Calculated properties

At the DFT (r2SCAN) level, Au_Ag in Mg5RhAg [P4/mmm, #123] (1 in 4) shows an a of 4.562 Å, a lattice parameter c of 6.567 Å, an average distance from the dopant site to its 12 nearest neighbors of 3.015 Å and a relative change in mean atomic volume of -0.592 %. At the DFT (PBEsol) level, the (101) surface of TaNb2O6 [P42/mnm] (8.6 Å film) shows a specific surface energy of 1.55 J m-2. At the DFT (PBEsol) level, the (110) surface of HfZr5In4 [P4/mmm] (8.8 Å film) shows a specific surface energy of 1.51 J m-2. According to DFT (r2SCAN), PtPd2Te6 [R-3] has a cell volume per atom of 25.3 Å³ per atom. According to DFT (r2SCAN), hexagonal LaBr3 (0001) [P63/m, #176] (11.1 Å film) has an electron affinity of 3.49 eV. According to hybrid DFT (HSE06), K2AgAuTe2 (11-20) [P-6m2, #187] (9.4 Å film) (remark: doubtful: it includes the strain energy of another functional's geometry) has a specific surface energy of 0.27 J m-2. At the r2SCAN-L level, neutral Ru_V (next to 8 V) in V7Ru [Im-3m, #229] (32-atom cell, Ru-rich) (remark: doubtful: it includes the strain energy of another functional's geometry) shows a defect formation energy of -1.48 eV. According to optB88-vdW, Pb substituting for Ir in Ir2S3 [Pbcn] (1 in 16) (remark: doubtful: it includes the strain energy of another functional's geometry) has a substitution energy of 2.10 eV. At the hybrid DFT (HSE06) level, In2HfSiO7 (010) [Cm, #8] (8.8 Å film) shows a calculated band gap E_g of 4.26 eV. According to DFT (r2SCAN), a neutral Cu vacancy in CuPtSb [F-43m] (24-atom cell) has a near-Fermi-level density of states (DOS, window half-width ≈ 0.4 eV) of 0.477 states/eV per atom. At the WC level, WPt3Ni (010) [C2/c, #15] (13.7 Å film) shows a work function φ of 5.04 eV. At the DFT (r2SCAN) level, Cd_Ga (site 2 of 2) in Ga2AlB2As5 [R3m, #160] (1 in 6) shows a substitution energy of 1.48 eV. According to hybrid DFT (HSE06), Ir4Rh4Ni (100) [I4/mmm, #139] (8.0 Å film) (remark: doubtful: it includes the strain energy of another functional's geometry) has a specific surface energy of 3.08 J m-2. According to hybrid DFT (HSE06), TlHF2 (100) [I4/mcm, #140] (5.9 Å film) has a calculated minimum direct band gap of 4.998 eV. According to optB88-vdW, the (100) surface of Li2O [P42/mnm] (10.7 Å film) has a specific surface energy of 1.06 J m-2. At the PBEsol+DMFT level, beta-Co shows a highest long-lived on-site d-electron moment in the paramagnetic (PM) phase of 0.603 μ_B, a largest unscreened (instantaneous) d-shell local moment of 1.575 μ_B and a mass enhancement factor of 1.964. According to PET-OMat-S (machine-learned potential), Ti6In2N [P-3m1] (remark: doubtful: the cell is unstable against strain in DFT) has an incompressibility of 115 GPa. According to PBEsol+SOC, FeRh2Pt (100) [I-4m2, #119] (3.8 Å film) has a near-Fermi-level density of states (DOS, window half-width ≈ 0.2 eV) of 1.607 states/eV per atom, a largest on-site spin moment of 3.089 μ_B and a maximum magnitude of the site-projected orbital moment of 0.070 μ_B. At the DFT (PBEsol) level, Mn4GaAl [Cmmm] (remark: without LO-TO splitting) shows a highest Γ-point phonon frequency of 372 cm⁻¹. At the DFT (r2SCAN) level, TiCuAl2 [R-3m, #166] shows an a of 2.834 Å and a lattice parameter c of 52.17 Å. At the r2SCAN+D3(BJ) level, CuAgHgSiSe2Te2 [Aem2, #39] (remark: doubtful: it includes the strain energy of another functional's geometry) shows a heat of formation of -0.21 eV atom⁻¹. At the DFT (PBEsol) level, ordered SnS0.5Te0.5 (010) [Pmc21, #26] (13.8 Å film) shows an electron affinity of 4.33 eV. According to hybrid DFT (HSE06), Ti3Ru2Sn3 (10-10) [P-62m, #189] (6.3 Å film) has a work function φ of 4.27 eV. At the hybrid DFT (HSE06) level, Sr2Ca4SeTe5 [C2/m, #12] shows a calculated band gap E_g of 2.38 eV. According to hybrid DFT (HSE06), NbW4Mo (100) [C2/m, #12] (7.8 Å film) has a calculated band gap E_g of 0.00 eV. According to DFT (r2SCAN), neutral V_Pb (site 2 of 4) in Pb4Sn2Se5Te [P3m1, #156] (36-atom cell, from the pure elements) has a defect formation energy of 1.66 eV. According to DFT (r2SCAN), Sc4FeCu3 [Pmmm, #47] has an a of 3.208 Å, a b-axis lattice constant of 4.553 Å, a lattice parameter c of 9.036 Å, a ρ of 5.364 g cm⁻³, an average nearest-neighbor distance ⟨d_NN⟩ of 2.728 Å and a mean nearest-neighbour (NN) distance of iron for a coordination number of 8 of 2.730 Å. At the DFT (LDA) level, the (010) surface of FePt3Ni4 [Immm] (3.7 Å film) shows a work function φ of 5.24 eV. At the DFT (r2SCAN) level, BaHg2 (110) [Imma, #74] (8.6 Å film) shows a near-Fermi-level density of states (DOS, window half-width ≈ 0.2 eV) of 0.899 states/eV per atom. At the DFT (r2SCAN) level, Ba2CaFeO6 [Fm-3m] shows a near-Fermi-level density of states (DOS, window half-width ≈ 0.4 eV) of 0.395 states/eV per atom, a spin polarization ratio near the Fermi energy of -88.03 % and a largest on-site spin moment of 2.394 μ_B. At the DFT (PBEsol) level, Rb2Bi2O5 [P1, #1] (remark: doubtful: a reported test of magnetic order or of stability may not show what is said of it) shows an incompressibility of 26 GPa. According to PET-MAD-S 1.6 (machine-learned potential), the (001) surface of PtSbAs [P213] (6.2 Å film) has a specific surface energy of 0.96 J m-2.